First-principles data

We ran HSE on the Pt–Li complex (Pt(Si)–Liᵢ) in c-elemental silicon (charge 0, spin 1/2, about C1 symmetry, nucleus: Si with 1 Pt at 2.35 Å, 3 Si at 2.35 to 2.39 Å and 1 Li at 2.66 Å, 2.35 Å from the atom with the most spin) (remark: the ground state is unsure; the isotropic part lacks core polarization) and found that its ²⁹Si Fermi contact term is -70.4 MHz and its anisotropic part b of the silicon-29 hyperfine interaction (where A∥ = a + 2b) is -14.8 MHz.